Simulation summary

* aqueous [SbCl5(H2O)], octahedral, singlet: ωB97M-V/SMD//B3LYP-D4 with no outer waters HOMO energy -11.027 eV, LUMO energy (may be a diffuse state) -2.605 eV, continuum solvation energy -59.4 kJ/mol, dipole moment 7.69 D
* uncharged aqueous species [Cu(C2O4)(H2O)4], octahedral, doublet, ligand bound by 2 carboxyl O; ligand, in any protonation state: oxalate: ωB97M-V/SMD//B3LYP-D4 with no outer waters HOMO energy -9.841 eV, LUMO energy (may be a diffuse state) -0.438 eV, continuum solvation energy -321.8 kJ/mol, dipole moment 28.12 D
* aqueous [Sn(NH3)2(H2O)2]²⁺, distorted seesaw, singlet: ωB97M-V/SMD//B3LYP-D4 with no outer waters HOMO energy -9.950 eV, LUMO energy (may be a diffuse state) 0.578 eV, continuum solvation energy -905.9 kJ/mol, dipole moment (about the center of mass) 6.44 D
* uncharged aqueous species [TaCl(OH)4(H2O)], octahedral coordination, spin singlet: ωB97M-V/SMD//B3LYP-D4 with no outer waters HOMO energy -10.162 eV, LUMO energy (may be a diffuse state) 0.640 eV, continuum solvation energy -120.4 kJ/mol, dipole moment 7.53 D
* uncharged aqueous species [Al(SO4)(OH)(H2O)4], octahedral, singlet, ligand bound by 1 sulfuryl O; ligand, in any protonation state: sulfate: ωB97M-V/SMD//B3LYP-D4 with no outer waters HOMO energy -10.161 eV, LUMO energy (may be a diffuse state) 0.472 eV, continuum solvation energy -257.0 kJ/mol, dipole moment 17.21 D
* aqueous C6H6O3, singlet, protonated at phenolic O; ligand, in any protonation state: maltolate: ωB97M-V/SMD//B3LYP-D4 with no outer waters HOMO energy -8.840 eV, LUMO energy (may be a diffuse state) 0.680 eV, continuum solvation energy -30.5 kJ/mol, dipole moment 6.13 D
* [Zr(H3SiO4)(OH)(H2O)6]²⁺ in aqueous solution, dodecahedral, singlet, ligand bound by 1 O, protonated at O ×3; ligand, in any protonation state: silicate: ωB97M-V/SMD//B3LYP-D4 with no outer waters HOMO energy -11.175 eV, LUMO energy (may be a diffuse state) 0.296 eV, continuum solvation energy -1002.2 kJ/mol, dipole moment (about the center of mass) 23.31 D
* [Co(C6H5O7)(H2O)3]⁻ dissolved in water, octahedral, quartet, ligand bound by 1 alcohol OH and 2 carboxyl O, protonated at coordinated alcohol O; ligand, in any protonation state: citrate: ωB97M-V/SMD//B3LYP-D4 with no outer waters HOMO energy -9.464 eV, LUMO energy (may be a diffuse state) 0.619 eV, continuum solvation energy -494.5 kJ/mol, dipole moment (about the center of mass) 27.42 D
* [Ga(CH4N2O)(H2O)5]3+ in water, octahedral, singlet, ligand bound by 1 carbonyl O; ligand, in any protonation state: urea: ωB97M-V/SMD//B3LYP-D4 with no outer waters HOMO energy -10.705 eV, LUMO energy (may be a diffuse state) 0.123 eV, continuum solvation energy -1834.8 kJ/mol, dipole moment (about the center of mass) 6.89 D
* aqueous [NiCl4(H2O)2]²⁻ ion, octahedral structure, 2S + 1 = 3: ωB97M-V/SMD//B3LYP-D4 with no outer waters (remark: a species may have a lower form) HOMO energy -8.854 eV, LUMO energy (may be a diffuse state) 0.780 eV, continuum solvation energy -723.5 kJ/mol, dipole moment (about the center of mass) 6.26 D
* aqueous [Ru(C4H4O6)(H2O)4]⁺, octahedral, doublet, ligand bound by 1 alcohol O and 1 carboxyl O, protonated at alcohol O and carboxyl O; ligand, in any protonation state: L-tartrate: ωB97M-V/SMD//B3LYP-D4 with no outer waters HOMO energy -9.206 eV, LUMO energy (may be a diffuse state) -0.660 eV, continuum solvation energy -448.6 kJ/mol, dipole moment (about the center of mass) 17.61 D
* [Zn(C2H3O2)(H2O)5]⁺ dissolved in water, octahedral, singlet, ligand bound by 1 carboxyl O; ligand, in any protonation state: acetate: ωB97M-V/SMD//B3LYP-D4 with no outer waters HOMO energy -10.314 eV, LUMO energy (may be a diffuse state) 0.432 eV, continuum solvation energy -337.7 kJ/mol, dipole moment (about the center of mass) 10.82 D
* aqueous [MoO2Cl(OH)(H2O)2], distorted octahedral, singlet: ωB97M-V/SMD//B3LYP-D4 with no outer waters HOMO energy -10.716 eV, LUMO energy (may be a diffuse state) -0.351 eV, continuum solvation energy -135.0 kJ/mol, dipole moment 12.65 D
* aqueous [GeF(OH)5]²⁻, octahedral, singlet: ωB97M-V/SMD//B3LYP-D4 with no outer waters HOMO energy -9.921 eV, LUMO energy (may be a diffuse state) 0.846 eV, continuum solvation energy -949.1 kJ/mol, dipole moment (about the center of mass) 5.95 D
* [Co(C2H4NO2)(H2O)4]⁺ dissolved in water, octahedral, quartet, ligand bound by 1 amine N and 1 carboxyl O; ligand, in any protonation state: glycinate: ωB97M-V/SMD//B3LYP-D4 with no outer waters HOMO energy -9.597 eV, LUMO energy (may be a diffuse state) 0.492 eV, continuum solvation energy -423.2 kJ/mol, dipole moment (about the center of mass) 17.60 D
* uncharged aqueous species [SbF3(H2O)2], roughly square pyramidal, singlet: ωB97M-V/SMD//B3LYP-D4 with no outer waters HOMO energy -10.508 eV, LUMO energy (may be a diffuse state) 0.790 eV, continuum solvation energy -130.3 kJ/mol, dipole moment 11.86 D
* [In(C2H8N2)(H2O)4]3+ in water, octahedral, singlet, ligand bound by 2 amine N; ligand, in any protonation state: ethylenediamine: ωB97M-V/SMD//B3LYP-D4 with no outer waters HOMO energy -11.427 eV, LUMO energy (may be a diffuse state) -0.068 eV, continuum solvation energy -1839.3 kJ/mol, dipole moment (about the center of mass) 5.47 D
* aqueous [MoCl3(OH)(H2O)2], octahedral, triplet: ωB97M-V/SMD//B3LYP-D4 with no outer waters HOMO energy -9.069 eV, LUMO energy (may be a diffuse state) -1.250 eV, continuum solvation energy -130.2 kJ/mol, dipole moment 13.94 D
* [Fe(C2H4N4)(OH)(H2O)4]²⁺ in aqueous solution, octahedral, sextet, ligand bound by 1 ring N, protonated at ring N; ligand, in any protonation state: 3-amino-1,2,4-triazole: ωB97M-V/SMD//B3LYP-D4 with no outer waters HOMO energy -9.230 eV, LUMO energy (may be a diffuse state) -1.493 eV, continuum solvation energy -815.4 kJ/mol, dipole moment (about the center of mass) 2.85 D
* uncharged aqueous species [Ti(C10H12N2O8)(H2O)], distorted pentagonal bipyramidal, singlet, ligand bound by 2 amine N and 4 carboxyl O; ligand, in any protonation state: ethylenediaminetetraacetate: ωB97M-V/SMD//B3LYP-D4 with no outer waters HOMO energy -10.547 eV, LUMO energy (may be a diffuse state) -0.609 eV, continuum solvation energy -186.5 kJ/mol, dipole moment 9.60 D
* [Fe(C2H3N3)(OH)(H2O)4]²⁺ in aqueous solution, octahedral, sextet, ligand bound by 1 ring N, protonated at ring N; ligand, in any protonation state: 1,2,3-triazole: ωB97M-V/SMD//B3LYP-D4 with no outer waters HOMO energy -10.542 eV, LUMO energy (may be a diffuse state) -1.545 eV, continuum solvation energy -840.3 kJ/mol, dipole moment (about the center of mass) 7.29 D
* uncharged aqueous species [TaO(C3H7NO2)(OH)3(H2O)], distorted octahedral, singlet, ligand bound by 1 carboxyl O, protonated at amine N; ligand, in any protonation state: L-alaninate: ωB97M-V/SMD//B3LYP-D4 with no outer waters HOMO energy -10.372 eV, LUMO energy (may be a diffuse state) 0.751 eV, continuum solvation energy -345.2 kJ/mol, dipole moment 29.98 D
* [NiI(H2O)5]⁺ dissolved in water, octahedral structure, 2S + 1 = 3: ωB97M-V/SMD//B3LYP-D4 with no outer waters HOMO energy -8.747 eV, LUMO energy (may be a diffuse state) 0.424 eV, continuum solvation energy -361.4 kJ/mol, dipole moment (about the center of mass) 15.97 D
* [In(C4H5NO4)(H2O)4]⁺ dissolved in water, capped trigonal prismatic, singlet, ligand bound by 1 amine N and 2 carboxyl O; ligand, in any protonation state: iminodiacetate: ωB97M-V/SMD//B3LYP-D4 with no outer waters HOMO energy -10.123 eV, LUMO energy (may be a diffuse state) 0.147 eV, continuum solvation energy -517.9 kJ/mol, dipole moment (about the center of mass) 20.30 D